First-principles data

The recoil ejection of Al from the surface of initially clean Al(111) with 4.8 O atoms added per nm² (Al given 6.754 eV along the outward surface normal, 8 Al-Al and 2 Al-O bonds to the rest of the surface, Δz = 0.70 Å below the highest atom, 0.83 nm² cell, 0 K, single run) was studied in r2SCAN molecular dynamics, where its atomic-sphere magnetic moment of the Al at t = 7.85 fs equals 0.00 μB, its atomic-sphere magnetic moment of the Al at t = 15.95 fs equals 0.00 μB, its atomic-sphere magnetic moment of the Al at t = 22.92 fs equals 0.00 μB, its atomic-sphere magnetic moment of the Al at t = 31.96 fs equals 0.00 μB, its atomic-sphere magnetic moment of the Al at t = 42.26 fs equals 0.00 μB and its atomic-sphere magnetic moment of the Al at t = 52.21 fs equals 0.00 μB.

Within ωB97M-V/SMD//B3LYP-D4, the third intermediate in the aqueous cleavage of the Si-N bond of SiF3-NHSiH3 (a cluster model of silicon nitride) by HF2⁻ with NH4⁺ (3 further explicit waters, etchant at 1 mol/L, its parts already together, associative path; at this point: adduct) is found to have a Si-O Wiberg bond order (new bond) of 0.45.

Within HSE06//r2SCAN+rVV10, the removal of one surface atom as AlF3(g) on rearranged form of fluorinated α-Al2O3(1-102), with terminal F and bridging F, after replacing 0.8 O per nm² by 2 F each (in-plane supercell area: 1.22 nm2) (remark: not checked against measurements; a rebuilt layer, which a real surface needn't reach; an upper bound) is found to have an energy required for removal at the least strongly held site found, any ligands being taken from the surface of 2.72 eV.

tin adatom on free-standing single-layer 1T-PtSe<sub>2</sub> was studied in HSE06 (remark: such sites, shapes and spins missed their lab check), where its total spin magnetisation (q = -1) equals 1 μB, its d<sub>NN</sub>(Sn–Se), q = -1 equals 2.63 Å, its perpendicular height of the Sn atom above the sheet's outermost atomic plane for q = -1 equals 1.40 Å and its Bader net charge on tin in charge state -1 equals 0.67 e.

the reaction SiH3CH3* → CH3* + SiH3* on Si-terminated IrSi(011) (axes b < a < c) precovered with 4.4 PF3 per nm² (1.57 nm² cell) was studied in harmonic transition-state theory on rev-vdW-DF2 (remark: this method missed its lab check on clean surfaces' barriers; an adsorbed state may be short-lived), where its log10 of the site-normalized backward rate constant in s⁻¹ at unit coverages, 300 °C equals -7.1.

The Si<sub>Ga</sub>–Zn<sub>Ga</sub> pair in β-Ga<sub>2</sub>O<sub>3</sub> (C2/m, no. 12) (charge +1, spin 1/2, on the Ga site with 4 O at a mean 1.84 Å and the Ga site with 4 O at a mean 1.84 Å, about C1 symmetry, nucleus: Ga with 4 O at 1.82 to 1.87 Å, 3.26 Å from the atom with the most spin) was studied in r2SCAN on HSE06 geometries (remark: the isotropic part lacks core polarization; in a test radical the isotropic part was over 25% off the all-electron value), where its ⁶⁹Ga isotropic hyperfine coupling equals -33.3 MHz and its b(⁶⁹Ga) (axial hf term, A∥ = a + 2b) equals 0.71 MHz.

Within HSE06, the Sc<sub>Al</sub>–Si<sub>Al</sub> pair in AlN (charge 0, spin 1/2, about C1 symmetry, nucleus: Sc with 4 N at 2.05 to 2.13 Å, part of the defect and with the most spin) is found to have a Voronoi atomic spin population ρ of 0.359 electrons, a s-projected spin magnetization within the atom's PAW sphere of 0.011 electrons, a p-orbital spin population in the atom's PAW sphere of 0.034 electrons and an atomic d spin population ρ<sub>d</sub> (PAW sphere) of 0.245 electrons.

Within harmonic transition-state theory on rev-vdW-DF2, the reaction Ir(cod)(Cp)* + H* → Ir(cod)* + CpH* on Ir(211) (cod: 1,5-cyclooctadiene) (remark: this method missed its lab check on barriers; an adsorbate's ring lies on the surface, and has nearly left its metal; the saddle is only one stage's, and another may be higher; the barrier may be far too high, as the path may not begin at the reactant's lowest pose; DFT didn't follow the whole path) is found to have a log10 of the site-normalized forward rate constant in s⁻¹ at unit coverages, 200 °C of -17.8, a log10 of the site-normalized forward rate constant in s⁻¹ at unit coverages, 300 °C of -12.3 and a log10 of the site-normalized forward rate constant in s⁻¹ at unit coverages, 400 °C of -8.5.

Within r2SCAN+rVV10, a freestanding (111)-oriented cubic fluorite CeO<sub>2</sub> (Fm-3m) film 6 cation layers thick (unpassivated slab, 1×2 in-plane supercell, 2 Gd in place of Ce and 1 missing O per 102 Å², dopants in the second cation plane) (remark: not checked against measurements) is found to have a mean bond-vector displacement upon doping in cation plane 1 from the face nearest the dopants of 0.25 Å, a mean bond-vector displacement upon doping in cation plane 2 from the face nearest the dopants of 0.13 Å, a mean bond-vector displacement upon doping in cation plane 3 from the face nearest the dopants of 0.03 Å, a mean bond-vector displacement upon doping in cation plane 4 from the face nearest the dopants of 0.01 Å, a mean bond-vector displacement upon doping in cation plane 5 from the face nearest the dopants of 0.00 Å and a mean bond-vector displacement upon doping in cation plane 6 from the face nearest the dopants of 0.00 Å.

HCHO* → CH<sub>2</sub>* + O*, Al/Cu-terminated η2-CuAl(001), axes b < c < a was studied in rev-vdW-DF2, where its length of the breaking C-O bond in the transition state equals 2.33 Å, its magnitude of the imaginary frequency at the transition state in the rigid-slab approximation equals 245 cm^-1, its q<sub>ads</sub>(TS), net Bader charge equals -2.13 e and its zero-point vibrational energy correction to the forward reaction barrier equals -0.10 eV.

Within PBEsol ΔSCF on r2SCAN+rVV10 geometries, a Ti atom (in C12H21O5Ti; bonded to 2 O and 3 C, and to O of the surface) of the adsorbed product of the step O-Ti(C5Me5)(OMe)2* + O3 → O-Ti(OMe)2(C5Me5O3)* (earlier: Ti(C5Me5)(OMe)3 binds at O-H and loses OMe as MeOH) on OH-terminated α-cristobalite SiO<sub>2</sub>(101) bearing 4.9 single Si–OH groups per square nanometer (adsorbed at an areal density of 0.61/nm²) (remark: its lab check passed, but had no case like this; its calibration, in a metal, may not carry over; the product may have lower forms; less sure for a transition metal in a compound) is found to have a BE(Ti 2p3/2) relative to E<sub>vac</sub> of the surface prior to adsorption (single-line experimental calibration) of 462.09 eV.

an As vacancy with added H near the interface of Al2O3 on cation-terminated In0.5Ga0.5As(001) (7.9 Å into the In0.5Ga0.5As from interface 1, the upper cation-terminated (001) face of In0.5Ga0.5As against Al2O3) was studied in HSE06 (remark: one site in one model; not checked against measurements), where its energy of reaction for passivation, with the atomic chemical potential fixed by H<sub>2</sub> molecules and E<sub>F</sub> at the centre of the In<sub>0.5</sub>Ga<sub>0.5</sub>As band gap (negative if energy is released) equals -0.06 eV.

The Si<sub>B</sub>–H<sub>i</sub> pair in hexagonal BN (at the measured lattice, charge +1, spin 1/2, about Cs symmetry, nucleus: Si with 3 N at 1.69 to 1.80 Å, part of the defect and with the most spin) was studied in r2SCAN on HSE06 geometries (remark: this charge is never the stable one), where its Voronoi atomic spin population ρ equals 0.579 electrons.

An In atom (bonded to 6 O; 2.64 Å from the defect) at interstitial H (charge +1; as a hydroxyl; nearest metals In at 2.6 Å, In at 2.6 Å, In at 2.7 Å, Zn at 2.8 Å and Zn at 2.9 Å) in amorphous In-Zn-O with In:Zn = 2:1 was studied in r2SCAN (remark: such values missed their lab check, which had only other elements; a learned potential made the glass; the sign means little, as η is near 1), where its ¹¹⁵In nuclear quadrupole coupling constant (C_Q) equals -112 MHz and its EFG asymmetry parameter η equals 0.96.

Within HSE06, the Y<sub>Mg</sub> defect in ordered Mg<sub>0.25</sub>Zn<sub>0.75</sub>Se (P-43m, no. 215) (ordered phase of the alloy) is found to have a minimum Y–Se interatomic distance in charge state +1 of 2.69 Å and an Y off-site displacement, q = +1 of 0.01 Å.

Within ωB97X-D3(BJ), the vapor-phase reaction between the acetylacetonato complex Ir(acac) and CH<sub>4</sub> yielding IrH(acac)(CH<sub>3</sub>) (acac: acetylacetonate) is found to have a ΔS<sub>r</sub>(T = 298 K, P = 1 bar) of -131.2 J/(mol K) and a ZPE contribution to the enthalpy of reaction of -1.1 kJ mol⁻¹.

Within LAK on r2SCAN geometries, an O atom (bonded to 2 In and 1 Zn; to 3 In and 1 Zn without the defect; 2.86 Å from the defect) at an O vacancy (charge +2; the missing O was bonded to 2 In and 1 Zn; nearest metals Zn at 2.4 Å, Zn at 2.6 Å, In at 2.7 Å, In at 3.0 Å and In at 3.1 Å) in amorphous In-Ga-Zn-O (In:Ga:Zn = 2:1:3) (remark: such values missed their lab check; a learned potential made the glass) is found to have a ¹⁷O quadrupolar coupling constant C_Q of 2.73 MHz.

ZnSe:N (F-43m, N_N = 6.9×10²⁰ cm⁻³, 3.12% of Se sites) (periodic dopants in charge state q = 0, undoped lattice parameters from r2SCAN, w/o SOC) was studied in r2SCAN (remark: not checked against measurements), where its energy shift of the top of the valence band on doping, with the cores of the host atoms lined up equals 0.021 eV, its valence-band-edge spectral weight after doping equals 96 %, its proportion of the VBM wavefunction residing on N equals 2.8 %, its ΔE<sub>CBM</sub> (doped minus undoped, host cores aligned) equals -0.120 eV, its band-unfolding weight of the CBM state equals 94 % and its N character at the bottom of the conduction band equals 2.6 %.

Mg-doped AlAs (F-43m, 6.25% of Al sites substituted, 1.4×10²¹ cm⁻³) (periodic dopants in charge state q = 0, undoped lattice parameters from r2SCAN, w/o SOC) was studied in HSE06 on r2SCAN geometries (remark: this method missed its lab check), where its theoretical doping-induced change in the separation of the host-like conduction and valence band edges equals -0.042 eV.

Ir on Ti's site in TiB2 (P6/mmm) was studied in r2SCAN, where its QTAIM atomic charge q(Ir) equals -0.09 e, its Ir site moment, m(Ir) equals 0 μB, its relaxation volume equals 1.0 Å^3, its d<sub>min</sub>(Ir-B) equals 2.40 Å and its d<sub>min</sub>(Ir-Ti) equals 3.03 Å.

The Sr<sub>C</sub> defect in Si<sub>2</sub>CN<sub>4</sub> (Aea2, no. 41) was studied in DD-RSH-CAM (remark: this charge state isn't settled), where its minimum Sr–N interatomic distance in charge state -1 equals 2.34 Å, its Sr off-site displacement, q = -1 equals 1.96 Å, its minimum Sr–N interatomic distance in charge state -2 equals 2.18 Å and its Sr off-site displacement, q = -2 equals 1.86 Å.

A freestanding 0.45-nm-thick (10-11)-oriented thin film of Ti (P6<sub>3</sub>/mmc, no. 194) (atomic layers: 4, termination: Ti (both surfaces), as-cut outer layer spacing: 0.37 Å) was studied in PBEsol on rescaled r2SCAN geometries (remark: this method missed its lab check on elements' work functions), where its Φ equals 4.00 eV.

Within HSE06, the Ga<sub>Zr</sub>–N<sub>O</sub> pair in m-ZrO<sub>2</sub> (charge +1, spin 1/2, on the O site with 3 Zr at a mean 2.09 Å, about C1 symmetry, nucleus: O with 3 Zr at 2.03 to 2.19 Å, 2.84 Å from the atom with the most spin) (remark: this charge is never the stable one) is found to have an a<sub>iso</sub>(¹⁷O) of -6.38 MHz, a ¹⁷O anisotropic hfi parameter (A∥ − a)/2 of -3.24 MHz, a quadrupolar coupling constant χ of oxygen-17 of 0.83 MHz, an EFG asymmetry parameter η of 0.72, a Voronoi atomic spin population ρ of 0.018 electrons and a s-projected spin magnetization within the atom's PAW sphere of 0.001 electrons.

The reaction N-H* + N-Si(NH2)3* → (N)2Si(NH2)2* + NH3 (condensation; following N-H* + SiCl4 → N-SiCl3* + HCl and then N-SiCl3* + NH3 → N-SiCl2(NH2)* + HCl and then N-SiCl2(NH2)* + NH3 → N-SiCl(NH2)2* + HCl and then N-SiCl(NH2)2* + NH3 → N-Si(NH2)3* + HCl; the grafted Si is bonded to one NH of the surface) on β-Si3N4(0001) with 6.0 NH2 and 6.0 NH per nm² (1.50 nm² cell) was studied in r2SCAN+rVV10, where its vacuum-aligned highest occupied eigenvalue of the initial slab equals -4.33 eV, its slab LUMO energy relative to vacuum before the reaction step equals -0.69 eV and its change in outward electric dipole moment per cell on forming the activated complex from the unreacted surface equals 0.40 e Å.